Computed values

Q: What does HISS give for the K<sub>i</sub>–C<sub>O</sub> pair in alpha-quartz silicon dioxide [P3<sub>2</sub>21, #154] (N↑ − N↓ equivalent to 1 μB at q = +2 and 2 μB at q = +1, higher-lying local minimum at q = +1) (remark: it has rearranged away from the named sites; a lower electronic state was found; one vibration describes it poorly; such values missed their lab check)?
A: The S<sub>HR</sub> in charge state +2, from the geometry of charge state +1 is 47, the effective phonon energy at charge +2, +2/+1 configuration coordinate is 48 meV, the S<sub>HR</sub> in charge state +1, from the geometry of charge state +2 is 240 and the effective phonon energy at charge +1, +2/+1 configuration coordinate is 20 meV.

Q: What does rev-vdW-DF2 give for Ni(dmap)2 adsorbed on Ni/Si-terminated NiSi(111) precovered with 1.3 dmap per nm² (1.54 nm² cell, dmap: 1-dimethylamino-2-propoxide)?
A: The d<sub>max</sub>(C-N) within the adsorbate is 1.50 Å and the Ni-N bond length of the adsorbed species is 2.06 Å.

Q: What does HSE06 give for a Ga vacancy near the interface of SiO<sub>2</sub> on the polar faces of GaN (interface 1: Ga-polar GaN(0001) against SiO<sub>2</sub>, site 0.6 Å into GaN with 3 N and 1 O neighbours) (remark: one site in one model; a metastable level; a nearby site is lower; a lower state of another sort isn't counted; includes a wider rearrangement of the stack; the carrier is trapped on other atoms nearby; this method missed its lab check; includes rebonding)?
A: The vertical transition level relative to the valence band maximum of GaN, q = 0 → -1 is 4.00 eV, the Franck-Condon relaxation energy in charge state -1 after the vertical transition from 0 is 1.06 eV, the vertical transition level relative to the valence band maximum of GaN, q = -1 → 0 is 0.42 eV, the Franck-Condon relaxation energy in charge state 0 after the vertical transition from -1 is 2.53 eV and the configuration coordinate displacement ΔQ for the 0/-1 transition is 29.9 amu^½ Å.

Task: estimate the PBE0-D3(BJ) on r2SCAN+rVV10 geometries result for the reaction Zn-O + HCl → Zn-Cl + H-O of one molecule with one Zn-O bond in amorphous phase of InGaZnO<sub>4</sub> (for cleavage of one typical 2.01 Å bond between the Zn under attack (bound to 4 O) and the departing O (bound to 2 Zn and 2 In, at 107°, 118° and 127° to that bond)) (remark: a learned potential made the glass).
Answer: calculated gamma-point energy gap of the simulation cell before exposure to the molecule 3.42 eV

Task: estimate the RPBE ΔSCF on r2SCAN+rVV10 geometries result for a surface Ta atom (bonded to 10 Ta, and to 2 Cl and W of the adsorbate; 0.2 Å above the adsorbate-free surface's top heavy atom) beside reacted WCl5 (split into ClW (on Ta) and 4 × Cl (on Ta)) on clean Ta(110) (areal coverage of 0.81 per square nanometer) (remark: its lab check passed, but had no case like this; other products may be lower).
Answer: Ta 4f7/2 core-level binding energy (CLBE, Fermi-level reference, aligned to one measured peak) 22.43 eV and XPS chemical shift of Ta 4f7/2 from the substrate component 0.86 eV

Task: estimate the optB86b-vdW on r2SCAN geometries result for Cd diffusion via vacancies in tantalum monocarbide [Fm-3m, #225] (occupying the C lattice site, associated with a missing C atom) (remark: not checked against measurements; activation energies built on it missed their lab check).
Answer: migration energy for three-dimensional diffusion 3.14 eV and highest transition-state energy among the impurity hops, referenced to the ground-state impurity–vacancy complex 3.05 eV

Q: What does r2SCAN give for an O atom (neighbours Ga at 1.95 Å (which has 5 O), Ga at 1.99 Å (6 O), In at 2.13 Å (6 O), Ga at 2.34 Å (5 O); 2.4 Å from the defect) at interstitial H (charge -1; as H on metal; nearest metals Ga at 1.7 Å, Ga at 1.9 Å, In at 3.3 Å, Ga at 3.4 Å and Ga at 3.4 Å) in a-In-Ga-O (cation ratio In:Ga = 1:2) (remark: such values missed their lab check; a learned potential made the glass; usually not the lowest form at this charge)?
A: The ¹⁷O NMR quadrupolar coupling parameter C_Q is 1.69 MHz and the η (EFG) is 0.56.

Q: What does RPBE on r2SCAN+rVV10 geometries give for a capacitor stack at 0 V (film: wurtzite AlN (0001), both electrodes: Ru (0001)) (8 cation planes thick, hcp Ru strained to fit the film, abrupt single-domain model, with 1/3 N removed for each outermost cation at its top interface) (remark: not checked against measurements)?
A: The energy per unit area for upward polarization relative to downward is 0.42 J m⁻².